According to r2SCAN+rVV10, the (061) surface of In3Al7Sb10 (space group C222) has a surface formation energy of 0.75 J m⁻².
At the r2SCAN+rVV10 level, LiAl$_{5}$As$_{4}$Te$_{2}$ (space group Pmc2$_{1}$, #26) shows a modulus of rigidity (G) of 22 GPa and a Young's modulus of 58 GPa.
At the r2SCAN+rVV10 level, CsZr$_{2}$BTe$_{2}$ (space group P-3m1, #164) shows a net spin moment of 0.00 μB/atom.
According to r2SCAN, tetragonal spinel CuRh$_{2}$O$_{4}$(102) surface has a surface formation energy of 1.48 J m⁻².
According to r2SCAN, LiCu$_{3}$SiTe$_{4}$ (space group Pnma, #62) has a ΔH$_{f}$ of -0.22 eV/atom.
At the r2SCAN+rVV10 level, Rh$_{3}$GaAs$_{2}$ (space group Pnma, #62) shows a ρ of 9.64 g/cm3, an E$_{hull}$ (compound itself excluded from the hull) of -3 meV per atom, a cohesion energy of 5.05 eV/atom and a density of states at the Fermi level of 0.25 per eV per atom.
At the HSE06 with spin-orbit coupling level, Be$_{4}$Si$_{3}$C$_{5}$ (space group I-4m2, #119) shows a theoretical energy band gap of 1.69 eV.
At the r2SCAN level, Li$_{2}$U$_{3}$V$_{2}$O$_{15}$ (space group I4$_{1}$/amd, #141) shows a ρ of 5.32 g/cm3, an E$_{hull}$ (compound itself excluded from the hull) of -7 meV per atom and a cohesion energy of 6.19 eV/atom.
According to NEVPT2, Mg$_{3}$Ga$_{2}$Te$_{4}$O$_{18}$ (space group P321, #150) has a Ni²⁺ ³T_2 absorption band energy of 0.72 eV, a d–d excitation energy to the ³T_1(F) state of nickel(II) of 1.24 eV and an E(³T_1(P)) of Ni²⁺ of 2.95 eV.
At the r2SCAN+rVV10 level, Ac$_{4}$SbSi$_{2}$O$_{8}$Br (space group P2$_{1}$/m, #11) shows an incompressibility of 102 GPa.
According to r2SCAN+rVV10, GdO(01-12) surface (space group R-3m, #166) has a surface formation energy of 0.92 J m⁻².
At the r2SCAN+D4 level, BiSe(0001) surface (space group R-3m, #166) shows a surface formation energy of 0.13 J m⁻².
At the r2SCAN level, Cs4NaGeWO3F9 (space group R3m) shows a ρ of 4.99 g/cm3 and a cohesion energy of 4.55 eV/atom.
At the r2SCAN level, Hf$_{3}$MnBe$_{5}$ (space group P-62m, #189) shows a highest magnetic moment on any atom of 3.37 μ_B, a saturation magnetization of 0.00 T, a Fermi-level spin polarization magnitude of 0.00 % and an E(lowest non-FM order) − E(FM) of -42 meV per magnetic atom.
At the r2SCAN+rVV10 level, GaAsO$_{4}$ (space group P2$_{1}$/c, #14) shows a net spin moment of 0.00 μB/atom.
At the r2SCAN+rVV10 level, LiMgMnIn$_{14}$As$_{16}$ (space group Fmm2, #42) shows a highest magnetic moment on any atom of 4.00 μ_B, a saturation magnetization of 0.05 T, a Fermi-level spin polarization magnitude of 62 % and an E(lowest non-FM order) − E(FM) of 45 meV per magnetic atom.
Experimentally, BiAsO4 (phase not stated) has a formation enthalpy of -795.21 kJ/mol, or -1.3736 eV/atom (298.15 K). At the PBEsol level, BiAsO$_{4}$ (space group P2$_{1}$/m, #11) shows a ΔH$_{f}$ of -1.35 eV/atom.
According to r2SCAN, ZnAl$_{3}$GeN$_{5}$ (space group P2$_{1}$, #4) has a volume per atom of 10.8 Å3/atom.
At the HSE06 level, Rb3SbTe3 (space group P213) shows a theoretical energy band gap of 2.44 eV.
At the HSE06 without dispersion (on r2SCAN+rVV10's structures) level, ZrCl$_{4}$ (space group P2$_{1}$2$_{1}$2, #18) (scheme: MBD-FI, parts: layers) shows a HSE06 exfoliation energy without dispersion correction of -2.9 meV/Å^2.
At the r2SCAN level, Ti$_{2}$NbAl$_{3}$ (space group Cmmm, #65) shows a ΔH$_{f}$ of -0.43 eV/atom.
At the r2SCAN level, Al9Si8Te8 (space group R-3m) shows a ΔH$_{f}$ of -0.20 eV/atom.
According to r2SCAN, a neutral vacancy on the manganese sublattice (V$_{Mn}$) in Mn$_{3}$Ni$_{3}$Al$_{2}$ (space group R3m, #160) (in the manganese-rich limit) has a ΔE$_{f}$ of 0.16 eV.
At the HSE06 level, Pd16Se7 (space group I-43m) shows a volume per atom of 17.1 Å3/atom.
At the r2SCAN+rVV10, against HSE06's band edges level, interstitial H in AgCd2GaTe4 (space group I-42m) shows a position of the defect's donor level below E$_{CBM}$ of 0.58 eV, an acceptor charge transition level referenced to the VBM of 0.83 eV, a depth of the defect's deepest level from the nearer band edge of 0.58 eV and a defect formation energy of interstitial hydrogen in the +1 charge state for E$_{F}$ at the top of the valence band of 1.03 eV.
At the PBEsol level, Hf$_{3}$C$_{2}$As$_{2}$ (space group R-3m, #166) shows a ρ of 11.30 g/cm3, an E$_{hull}$ (compound itself excluded from the hull) of 137 meV per atom and a density of states at the Fermi level of 0.22 per eV per atom.
At the r2SCAN+rVV10 level, HfSb2 (space group I4/mcm) (face: (1 1 0), rich: Sb) shows a surface energy of the most stable (110) termination in the Sb-rich limit of 0.78 J m⁻².
According to r2SCAN, the (20-1) surface of Y2Hf2N3 (space group C2/m) has a vacuum work function of 3.04 eV.
According to r2SCAN, Tm$_{3}$BO$_{6}$(110) surface (space group Cmc2$_{1}$, #36) has a surface formation energy of 1.53 J m⁻².
At the PBEsol, at the ground state's structure level, Sr$_{2}$SiO$_{4}$ (space group Pnma, #62) shows a Ce(III) 5d level depth below E$_{C}$ (est.) of 0.95 eV.
According to HSE06, LiScRuTe (space group F-43m, #216) has a theoretical minimum direct band gap of 0.80 eV and a theoretical electronic band gap E$_{g}$ with SOC included of 0.66 eV.
According to r2SCAN+U, Y$_{3}$TiO$_{6}$ (space group Ia-3, #206) has a theoretical minimum direct band gap of 1.97 eV and a theoretical electronic band gap E$_{g}$ with SOC included of 1.80 eV.